{"formula": "the Σ25 (710)[001] symmetric tilt grain boundary in fcc Rh", "xc": "DFT (PBEsol)", "remark": "the same calculation in r2SCAN missed its lab check", "grain boundary formation energy [J m⁻²]": 1.689}
{"formula": "the Σ5 (430)/(100)[001] asymmetric tilt grain boundary in fcc Ag", "xc": "DFT (PBEsol)", "remark": "the same calculation in r2SCAN missed its lab check", "grain boundary formation energy [J m⁻²]": 0.668}
{"formula": "Σ77 (645)[11-2] symmetric tilt grain boundary in CsCl-type NiAl", "xc": "RPBE", "remark": "not checked against measurements; a lower structure may exist; may depend on the cell's size", "grain boundary formation energy [J m⁻²]": 0.927}
{"formula": "[1-10] asymmetric tilt boundary Σ3(11-1)/(-1-15) in BCC W", "xc": "r2SCAN meta-GGA", "remark": "this method missed its lab check", "GBE [J m⁻²]": 1.416, "V_xs/A [Å]": 0.14}
{"formula": "the asymmetric 45.0° grain boundary (4 -4 1)/(-1 -14 10) (Σ99) in bcc Mo", "xc": "r2SCAN meta-GGA", "remark": "not checked against measurements", "GBE [J m⁻²]": 2.23}
{"formula": "Σ5 (310)[001] symmetric tilt grain boundary in β-Sn", "xc": "RPBE", "remark": "the same calculation in r2SCAN missed its lab check; a lower structure may exist; may depend on the cell's size; the boundary is a wide layer", "grain boundary formation energy [J m⁻²]": 0.192}
{"formula": "Σ3 (111)[1-10] symmetric tilt grain boundary in rock-salt TiN", "xc": "DFT (PBEsol)", "remark": "not checked against measurements", "grain boundary formation energy [J m⁻²]": 0.398}
{"formula": "the Σ73 (830)[001] symmetric tilt grain boundary in fcc Cu", "xc": "RPBE", "remark": "the same calculation in r2SCAN missed its lab check", "grain boundary formation energy [J m⁻²]": 0.854}